a-SiO2 surface terminated by 4.1 Si-CH3 nm⁻², reaction aniline → NHPh* + H* (by N-H scission, opening one of the surface's Si-O bonds), 1.45 nm² surface unit cell; r²SCAN+rVV10 (remark: one patch of a glass that a learned potential made; the saddle covers only part of the step; the slab may have a lower form); net Bader charge of the reacting Si atom at the TS: 3.32 e; net Bader charge of the reacting O atom at the TS: -1.56 e; net Bader charge of the reacting N atom at the TS: -1.48 e; net Bader charge of the reacting H atom at the TS: 0.61 e